strontium monoaluminate (SrAl2O4) [P21], (011) surface plane by r2SCAN -> surface energy 1.48 J/m²
CaNi3ZnAl [P2/m] by r2SCAN -> volume 14.7 Å³ per atom
Mg5CdS6 [C2/m] by r2SCAN, without spin-orbit coupling, over all directions -> electron effective mass 0.38 electron masses
Sr8Cr7MoO32 [P1] by r2SCAN -> shear modulus 28 GPa, Young's modulus 73 GPa
LiMnI4 [P21/c] by r2SCAN+rVV10 -> bulk modulus 17 GPa
Cd3TeSe2 [Cc] by r2SCAN+rVV10 -> bulk modulus 50 GPa
ZrNbC2 [R-3m] by r2SCAN -> elongation of the equilibrium shape 1, flatness of the equilibrium shape 1, share of the equilibrium shape on its main form of face 100 %, mean surface energy of the equilibrium shape 1.58 J/m², formation energy of a 5 nm particle -0.667 eV per atom, sphericity of the equilibrium shape 0.81
Ag3InGa2Se6 [I-4], Mg at the Ag position by the study of a defect (r2SCAN+rVV10, against HSE06's band edges) -> defect's formation energy in mid-gap, under the growth that favours it 0.16 eV